Computed values

Q: What does transition-state theory on r2SCAN+rVV10 give for the reaction Si-O + NH3 → Si-NH2 + H-O of one molecule with one Si-O bond in amorphous HfSiO4 (at one 1.59 Å bond picked for a low transition state, with the attacked Si bonded to 4 O, and the leaving O to 1 Si and 1 Hf at an angle of 117° to the bond) (remark: not checked against measurements; a learned potential made the glass; other bonds change too; includes the molecule's move from another atom, where it may react more easily; the attacked bond doesn't fully break; no tunnelling or back reaction)?
A: The log₁₀ A (pre-exponential factor A in s⁻¹, with zero-point correction, 25 °C) is 13.7, the log₁₀ A (pre-exponential factor A in s⁻¹, with zero-point correction, 400 °C) is 13.1 and the log₁₀ A (pre-exponential factor A in s⁻¹, with zero-point correction, 900 °C) is 12.9.